Ti2CuZn in P4/mmm by DFT (r2SCAN) -> imaginary part of the dielectric constant due to interband transitions at 0.5 eV 52, imaginary part of the dielectric constant due to interband transitions at 0.75 eV 31, imaginary part of the dielectric constant due to interband transitions at 1 eV 22, imaginary part of the dielectric constant due to interband transitions at 1.25 eV 15, imaginary part of the dielectric constant due to interband transitions at 1.5 eV 14, imaginary part of the dielectric constant due to interband transitions at 2 eV 14